DFT results

r2SCAN with half a core hole gives an O atom (neighbours Zn at 2.00 Å (which has 5 O), Zn at 2.02 Å (5 O), Zn at 2.05 Å (4 O), In at 2.18 Å (5 O)) in non-crystalline InGaZnO4 formed by cooling at 3 kelvin per picosecond (pristine, quenched model 5, 1 eV broadening, energies calibrated against the measured ZnO peak) (remark: such values missed their lab check; a learned potential made the glass) a X-ray absorption onset E_onset at the O K edge (0.25 Mb criterion) of 531.47 eV, an O K-edge XAS centroid (528–548 eV) of 538.75 eV, an O K-edge XAS peak position (1st of 3 peaks) of 533.8 eV, an O K-edge absorption peak energy (2nd of 3 peaks) of 538.2 eV and an O K-edge photoabsorption peak location (no. 3 of 3) of 547.0 eV.